Computed values

We ran MACE-MPA-0 (machine-learned potential) on a two-dimensional (2D) nanosheet of Ge₂Sb₂Te and found that its formation energy is 0.22 eV per atom.
We ran DFT (PBEsol) on ordered Sn₀.₂₅Si₀.₇₅O₂ (C2/m, monoclinic) (Cm order) and found that its formation energy is -2.44 eV per atom.
When MnZnCr₃O₈ (manganese zinc chromium oxide) (P6₃mc, hexagonal) is calculated with PBE+U, the formation energy is -1.99 eV per atom.
We ran DFT (LDA) on Si₂CGe (P3m1, trigonal) and found that its formation energy is 0.36 eV per atom.
We ran PET-OMat-S (machine-learned potential) on CoSc₃B₂C₂ (Imm2, orthorhombic) and found that its formation energy is -0.41 eV per atom.
We ran DFT (PBE) on InAlPAs (P3m1) and found that its formation energy is -0.37 eV per atom.
We ran DFT (PBEsol) on ordered YPtAs₀.₅Sb₀.₅ (R3m, rhombohedral) and found that its formation energy is -1.18 eV per atom.
We ran DFT (LDA) on TiSSe (P3m1, trigonal) and found that its formation energy is -1.33 eV per atom.
When SmNi₄C₄ (samarium nickel carbide) (P4₂/n, tetragonal) is calculated with DFT (PBE), the formation energy is 0.12 eV per atom.
We ran DFT (LDA) on HgZnAsBr (P3m1, trigonal) and found that its formation energy is -0.33 eV per atom.
We ran DFT (PBE) on HfSn3S8 (I-42m) and found that its formation energy is -0.48 eV per atom.
We ran PET-OMAD-S (machine-learned potential) on ordered Zr₀.₅Hf₀.₅Si₀.₅Ge₀.₅ (Pmm2, orthorhombic) and found that its formation energy is -0.59 eV per atom.
We ran vdW-DF on MoReS₄ (molybdenum rhenium sulfide) (P6̄m2, hexagonal) and found that its formation energy is -0.80 eV per atom.
We ran DFT (r2SCAN) on Ta₃V₃GaGe (tantalum vanadium gallium germanide) (R3, rhombohedral) (remark: doubtful: it includes the strain energy of another functional's geometry) and found that its formation energy is -0.19 eV per atom.
We ran DFT (PBE) on intermetallic LaReFe₉Co₂ (Imm2, orthorhombic) and found that its formation energy is 0.04 eV per atom.
We ran DFT (r2SCAN) on CrAsO4 (Cmcm) (remark: not the ground state) and found that its formation energy is -1.78 eV per atom. Experiment gives CrAsO4 (phase not stated) a formation enthalpy of -1062.1 kJ/mol (298.15 K).
When Mn3GaN (Pm-3m) is calculated with DFT (PBEsol) (remark: doubtful: it includes the strain energy of another functional's geometry), the formation energy is -0.36 eV per atom.
We ran DFT (PBEsol) on Mn6InGaN2 (P4/mmm) and found that its formation energy is -0.35 eV per atom.
We ran DFT (PBEsol) on SrZrPd₂Sb₂ (strontium zirconium palladium antimonide) (R3m, rhombohedral) and found that its formation energy is -0.87 eV per atom.
When HgCd2Te3 (P3m1) is calculated with PBE+D3(BJ) (remark: doubtful: it includes the strain energy of another functional's geometry), the formation energy is -0.27 eV per atom.
When GaInSb2 (P3m1) is calculated with PET-OMat-S (machine-learned potential), the formation energy is -0.10 eV per atom.
We ran DFT (r2SCAN) on BiTiBaNaO₆ (F4̄3m, cubic) and found that its formation energy is -2.27 eV per atom.
We ran DFT (PBE) on TaMo2 (Fmmm) and found that its formation energy is -0.09 eV per atom.
When Na₂KSbBr₆ (P4/m, tetragonal) is calculated with PET-MAD-S 1.6 (machine-learned potential), the formation energy is -1.34 eV per atom.